At the r2SCAN meta-GGA level, Co2TiGa (No. 123) shows an interband ε2 at 3 eV of 26 and an interband ε2 at 5 eV of 9.6. At the r²SCAN+rVV10 level, Sc2PTe2 (No. 166) shows an interband ε2 at 0.5 eV of 31, an interband ε2 at 0.75 eV of 20, an interband ε2 at 1 eV of 14, an interband ε2 at 1.25 eV of 14, an interband ε2 at 1.5 eV of 8.9 and an interband ε2 at 2 eV of 6.1. At the r2SCAN meta-GGA level, Pd2CuSi4 (No. 166) shows an interband ε2 at 0.5 eV of 48, an interband ε2 at 0.75 eV of 49, an interband ε2 at 1 eV of 34, an interband ε2 at 1.25 eV of 22, an interband ε2 at 1.5 eV of 18 and an interband ε2 at 2 eV of 17. According to r2SCAN meta-GGA, Mg4Pd2Au3 (C2/m) has an interband ε2 at 3 eV of 8.3 and an interband ε2 at 5 eV of 4.3. According to r2SCAN meta-GGA, Ca2CuZn4Si3 (P-4m2) has an interband ε2 at 0.5 eV of 20, an interband ε2 at 0.75 eV of 17, an interband ε2 at 1 eV of 20, an interband ε2 at 1.25 eV of 16, an interband ε2 at 1.5 eV of 16 and an interband ε2 at 2 eV of 14. According to r2SCAN meta-GGA, Hf2Zn2In (P4/mbm) has an interband ε2 at 3 eV of 17 and an interband ε2 at 5 eV of 9.0. At the r2SCAN meta-GGA level, CoGe (No. 191) shows an interband ε2 at 0.5 eV of 13, an interband ε2 at 0.75 eV of 14, an interband ε2 at 1 eV of 14, an interband ε2 at 1.25 eV of 17, an interband ε2 at 1.5 eV of 26 and an interband ε2 at 2 eV of 15. According to r²SCAN+rVV10, BiSb2As (No. 160) has an interband ε2 at 3 eV of 24 and an interband ε2 at 5 eV of 5.1. At the r2SCAN meta-GGA level, V2GaN (No. 194) shows an interband ε2 at 0.5 eV of 48, an interband ε2 at 0.75 eV of 35, an interband ε2 at 1 eV of 29, an interband ε2 at 1.25 eV of 26, an interband ε2 at 1.5 eV of 27 and an interband ε2 at 2 eV of 20. At the r²SCAN+rVV10 level, HfBi2 (I4/mcm) shows an interband ε2 at 3 eV of 22 and an interband ε2 at 5 eV of 10. According to r2SCAN meta-GGA, Hg2ZnO3 (No. 36) has an interband ε2 at 0.5 eV of 6.1, an interband ε2 at 0.75 eV of 4.8, an interband ε2 at 1 eV of 4.2, an interband ε2 at 1.25 eV of 4.0, an interband ε2 at 1.5 eV of 3.5 and an interband ε2 at 2 eV of 3.1. At the r2SCAN meta-GGA level, Heusler TiMnCo2 shows an interband ε2 at 3 eV of 29 and an interband ε2 at 5 eV of 7.5.